At the PET-OMat-S (machine-learned potential) level, monoclinic KMgSbBr2Cl4 (No. 5) shows a bulk modulus of 14 GPa.